Simulation summary

DFT (r2SCAN) gives the pair of off-center substitutional Cl atoms on Ru sites in Ru (space group P63/mmc) (96-site supercell, 2.75 Å apart, on lattice sites 2.65 Å apart, sharing no host neighbours, each Cl beside 4 Ru) a Cl displacement from the ideal lattice site (larger of 2 distinct values) of 0.69 Å.